At the r2SCAN+D3(BJ)-ATM level, a 2D slab of CuC4N2H4Cl2 (C2/m, monoclinic) (layer count 2) shows an ionization potential of 5.88 eV.
According to PET-MAD-S 1.6+D3(BJ) (machine-learned potential), a Hg substitutional on In (Hg_In) (site 2 of 2) in indium aluminum antimonide In3AlSb4 (I-42m, tetragonal) (1 out of 12) has a substitution energy of 0.83 eV.
At the HSE level, Ag3AuCd2O8 (P-1) shows a density of 8.274 g/cm³, a mean distance to the nearest neighbour of 2.043 Å, a lattice constant a of 5.913 Å, a lattice constant b of 5.920 Å, a lattice constant c of 6.502 Å and a mean distance from Ag to its 4 nearest neighbours of 1.987 Å.
At the HSE level, the (11-20) facet of gold antimonide Au3Sb2 (R-3m, rhombohedral) (5.9 Å thick layer) shows a computed band gap of 0.00 eV.
According to GGA-PBEsol, the (100) TeSO4 surface (Ima2, orthorhombic) (9.9 Å thick layer) has an electron affinity of 4.51 eV.
According to HSE, the (110) surface of Sr3In4Ge2 (C2/m) (4.3 Å film) has a density of states within about 0.2 eV of the Fermi level of 0.463 states/eV per atom.
According to r²SCAN, YScIr (P-62m) has a volume of 21.8 Å³/atom.
According to r²SCAN, an Ir substitutional on Fe (Ir_Fe) in iron trigallide (P42/mnm, tetragonal) (1 out of 8) (remark: doubtful) has a net spin moment of the cell of 1 μB and a largest spin moment on one atom of 0.890 μB.